## Sr₃In₂P₄ (Pnnm, No. 58)
r2SCAN+rVV10 results
calculated density: 4.27 g/cm^3
E_hull (compound itself excluded from the hull): -12 meV/atom
cohesion energy: 3.84 eV per atom
experiment: density = 4.28 g/cm³ (orthorhombic, X-ray density)

## rhombohedral Lu6MoO12 (R-3)
DFT-r2SCAN results
calculated bandgap: 2.20 eV

## NiSO₄ (Cmcm, No. 63)
Boltzmann equation in the hybrid HSE06 results
ratio of coherences' conductivity κC to total lattice thermal conductivity at 300 K (Boltzmann equation, HSE06): 3.07 %
phonon ⟨Γ/ω⟩ at 300 K (HSE06, BTE): 1.56 %

## La₂InO(101) slab (Cmcm, No. 63)
DFT-r2SCAN results
surface energy γ: 0.71 J/m2

## rock-salt ScBi
DFT-PBEsol results
magnetization M: 0.00 μ_B/atom

## MgNb2O6 (Pbcn)
DFT-r2SCAN results
lattice thermal conductivity along the most conductive direction at 600 K (BTE, r2SCAN): 4.34 W/(m K)

## TiVC (I-42d)
DFT-r2SCAN results
magnetization M: 0.00 μ_B/atom

## KPrTe2 (R-3m)
DFT-HSE06 results
remark: 4f levels left out
calculated bandgap: 1.87 eV

## Zn₂NI(101) slab (Pnma, No. 62)
DFT-r2SCAN results
surface energy γ: 0.54 J/m2

## YAlCO (R3̄m, No. 166)
a calculation of effective masses (r2SCAN on HSE06's structure, without spin-orbit coupling) results
energy separation between the CBM and the opposite-spin conduction band edge: 0.00 eV
energy separation to the next conduction band at the CBM: 1.87 eV
minimum splitting between the top two valence bands near the VBM: 0.00 eV
minimum eigenvalue of the hole effective-mass tensor: 0.42 m0
hole effective mass in the heaviest direction: 41.64 m0
splitting between the spin-up and spin-down valence band maxima: 0.00 eV

## LaCdAsO (P4/nmm, No. 129)
DFT-r2SCAN results
calculated density: 6.84 g/cm^3
E_hull (compound itself excluded from the hull): -83 meV/atom
cohesion energy: 4.69 eV per atom

## CaCd₃O₄ (Cmmm, No. 65)
DFT-r2SCAN results
κL along a at 300 K (BTE, r2SCAN): 7.69 W/(m K)
κ_lat,b (300 K, BTE, r2SCAN): 7.36 W/(m K)
κL,c(300 K) from DFT (r2SCAN) + phonon BTE: 10.01 W/(m K)
thermal-conductivity-weighted median phonon mean free path at 300 K from r2SCAN BTE calculations: 107.8 nm
isotope-pure κph at T = 300 K, averaged over directions (BTE, r2SCAN): 8.42 W/(m K)
4-phonon to total scattering rate ratio for heat-carrying modes (phonon BTE, r2SCAN, 300 K): 16.0 %

## CsNa₂Be₆(BO₃)₅ (C2, No. 5)
DFT-r2SCAN results
calculated density: 2.70 g/cm^3
E_hull (compound itself excluded from the hull): 7 meV/atom
cohesion energy: 6.13 eV per atom

## CdGaAsS (Pmm2)
DFT-r2SCAN results
ΔEf: -0.51 eV per atom

## BaPd₄Bi₂(110) slab (I4/mcm, No. 140)
DFT-r2SCAN results
surface energy γ: 0.79 J/m2

## Ba₂V₂Te₂O₁₁ (P2₁/m, No. 11)
r2SCAN+U results
bulk modulus: 46 GPa